Compound	Space group	System	Functional	Remark	Substitution energy [eV]
Ta₂V₃Ni	R3̄m	Mo_{Ta} center, 1 in every 8 substituted	PET-OMat-S (machine-learned potential)	-	0.4
YTaN₂	R3̄m	S_{N} center, 1 in every 14 substituted	r²SCAN	-	1.9
Ge3Si	Pmc21	As substituting for Ge (site 3 of 3), 1 in 24	MS2	doubtful: it includes the strain energy of another functional's geometry	0.6
tetragonal barium tungstate	-	Bi_{W} center, 1 in every 4 substituted	r²SCAN+rVV10	-	9.3
Mg4Y5Ag	P4/mmm	La substituting for Y (site 3 of 3), 1 in 20	optB88-vdW	doubtful: it includes the strain energy of another functional's geometry	0.1
WAl₄	Cm	Sb_{W} center (11-fold site), 1 in every 6 substituted	PET-MAD-S 1.6 (machine-learned potential)	-	2.4
ordered Ga₀.₂₅Al₀.₇₅N	Cc	O_{N} center (site 4 of 4), 1 in every 16 substituted	MACE-MPA-0 (machine-learned potential)	-	-2.2
ordered Cd₀.₅Zn₀.₅Te	R3m	Cu_{Zn} center, 1 in every 7 substituted	PBEsol	-	1.1
chalcostibite copper antimony disulfide	Pnma	Pd_{Cu} center, 1 in every 8 substituted	r²SCAN	-	1.0
CaLaAgSi3	Fmmm	As substituting for Si (site 1 of 2), 1 in 12	optB88-vdW	doubtful: it includes the strain energy of another functional's geometry	-0.1
K2Pb2AsSb	P3m1	Bi substituting for Sb, 1 in 4	PBEsol	-	0.2
Cu₃AsS₂Se₂	Fmm2	W_{As} center, 1 in every 4 substituted	HSE06	doubtful: a missing or small moment may come from starting with too little spin, or none	0.0
Hf₂CoNiSi₂	R3m	Ge_{Si} center (next to 3 Co and 1 Ni), 1 in every 8 substituted	SevenNet-l3i5 (machine-learned potential)	-	0.4
NaTePO₅	P1̄	S_{O} center (site 5 of 5), 1 in every 20 substituted	HSE06	doubtful	3.5
LiScAuAl	F-43m	Yb substituting for Sc, 1 in 8	r²SCAN	doubtful	0.5
PdTeI	P4₂/mmc	Se_{Te} center, 1 in every 8 substituted	WC	doubtful: it includes the strain energy of another functional's geometry	0.1